Calculated properties

When MgCdTi2O6 (R3) is calculated with r2SCAN meta-GGA, the magnetic moment is 0.00 Bohr magnetons per atom.

We ran r2SCAN meta-GGA on ThGe (Pnma, No. 62) and found that its magnetic moment is 0.00 Bohr magnetons per atom.

When Sc2AsSe (R-3m) is calculated with DFT (PBEsol), the magnetic moment is 0.00 Bohr magnetons per atom.

We ran r2SCAN meta-GGA on SbBF8 (Cmcm, No. 63) and found that its magnetic moment is 0.00 Bohr magnetons per atom.

We ran r2SCAN meta-GGA on Pb7AuCu8Ho8 (Fmm2, No. 42) (remark: 4f moments left out) and found that its magnetic moment is 0.00 Bohr magnetons per atom.

We ran r2SCAN meta-GGA on Nb3NaO8 (Pmmn, No. 59) and found that its magnetic moment is 0.00 Bohr magnetons per atom.

We ran r²SCAN+rVV10 on MgRb2SiTe4 (I-42m, No. 121) and found that its magnetic moment is 0.00 Bohr magnetons per atom.

When cubic MoF6 is calculated with HSE06+D3, the magnetic moment is 0.00 Bohr magnetons per atom.

When RhTi9Sc8B36 (R-3m, No. 166) is calculated with DFT (PBEsol), the magnetic moment is 0.00 Bohr magnetons per atom.

We ran r²SCAN+rVV10 on V7AuCu16Cs8Se32 (P1, No. 1) (remark: the magnetic order is undecided) and found that its magnetic moment is 0.03 Bohr magnetons per atom.

We ran r²SCAN+rVV10 on CdCaSb2 (Pnma, No. 62) and found that its magnetic moment is 0.00 Bohr magnetons per atom.

When MoWZr (Imma, No. 74) is calculated with r2SCAN meta-GGA, the magnetic moment is 0.00 Bohr magnetons per atom.

When RbCa2Ta3O10 (P4/mmm) is calculated with HSE06 hybrid DFT, the magnetic moment is 0.00 Bohr magnetons per atom.

We ran r2SCAN meta-GGA on Ni4Hf4Si7 (I4/mmm, No. 139) and found that its magnetic moment is 0.00 Bohr magnetons per atom.

When Y5AsSe4 (Immm, No. 71) is calculated with r2SCAN meta-GGA, the magnetic moment is 0.00 Bohr magnetons per atom.

We ran r2SCAN meta-GGA on HfNi15Sn4 (P4/mmm) and found that its magnetic moment is 0.00 Bohr magnetons per atom.

When orthorhombic AlKO2 is calculated with HSE06 hybrid DFT, the magnetic moment is 0.00 Bohr magnetons per atom.

We ran r²SCANh on Mo7Zr4TeO32 (P1, No. 1) and found that its magnetic moment is 0.00 Bohr magnetons per atom.

We ran r²SCAN+rVV10 on Sc4As2O (I4/mmm, No. 139) and found that its magnetic moment is 0.00 Bohr magnetons per atom.

When ordered Hg0.5Cd0.5Te (I-42d, No. 122) is calculated with r²SCAN+rVV10, the magnetic moment is 0.00 Bohr magnetons per atom.

We ran r2SCAN meta-GGA on Rh6CaGe4 (P-6m2, No. 187) and found that its magnetic moment is 0.00 Bohr magnetons per atom.

When Cd2CaP2 (P-3m1, No. 164) is calculated with r²SCAN+rVV10, the magnetic moment is 0.00 Bohr magnetons per atom.

We ran r2SCAN meta-GGA on ordered inverse spinel SnMg2O4 (P4_122, No. 91) and found that its magnetic moment is 0.00 Bohr magnetons per atom.

When Ru5Si3 (Pbam, No. 55) is calculated with r2SCAN meta-GGA, the magnetic moment is 0.00 Bohr magnetons per atom.